Computed values

compound; system; theory; remark; result
initially bare AlN(10-10) surface at HCl coverage of 9.7 nm⁻²; in-plane supercell area: 0.93 nm2; r²SCAN+rVV10; "a rebuilt layer, which a real surface needn't reach; from a provisional projection"; "initial-state average ICOHP of the back bonds to Al left unbroken, for surface N that gains 1 added H neighbors -6.42 eV; bond-averaged ICOHP for intact back bonds from surface N with 1 added H to neighboring Al, after modification -5.47 eV"
initially clean α-Al2O3(0001) surface after adsorption of 7.3 HCl molecules per nm²; in-plane supercell area: 1.37 nm2; r²SCAN+rVV10; "a rebuilt layer, which a real surface needn't reach; from a provisional projection"; "initial-state average ICOHP of the back bonds to Al left unbroken, for surface O that gains 1 added H neighbors -5.69 eV; bond-averaged ICOHP for intact back bonds from surface O with 1 added H to neighboring Al, after modification -4.33 eV"
Al(110) slab, initially bare, with O surface coverage of 13.3 atoms per square nanometre; in-plane supercell area: 0.90 nm2; r²SCAN+rVV10; "a rebuilt layer, which a real surface needn't reach; from a provisional projection"; "initial-state average ICOHP of the back bonds to Al left unbroken, for surface Al that gains 1 added O neighbours -1.81 eV; final-state average ICOHP of the unbroken back bonds to Al of surface Al atoms having 1 added O neighbours -2.27 eV"
Cl adsorbed on clean RuAl(110), coverage 4.0 nm⁻²; in-plane supercell area: 1.00 nm2; r²SCAN+rVV10; "from a provisional projection; r2SCAN+rVV10's magnetism here may be an artefact"; "initial-state average ICOHP of the back bonds to Al left unbroken, for surface Ru that gains 1 added Cl neighbors -1.94 eV; bond-averaged ICOHP for intact back bonds from surface Ru with 1 added Cl to neighboring Al, after modification -1.83 eV"